Computed values

FeIrAl2 (Fm-3m), (110) surface, 8.3 Å film / vdW-DF-cx (remark: doubtful: it includes the strain energy of another functional's geometry) / specific surface energy: 2.61 J m-2
rhombohedral CoNiSi4 (R-3m), (11-20) face, film 3.8 angstroms in thickness / SevenNet-l3i5 (machine-learned potential) / specific surface energy: 1.51 J m-2
ZrTiO4 (Pmn21), (100) surface, 7.8 Å film / rigid-ion Morse (force field) / specific surface energy: 0.90 J m-2
orthorhombic Na2PdAs2 (Cmcm), (100) face, film 9.0 angstroms in thickness / PBE / specific surface energy: 0.38 J m-2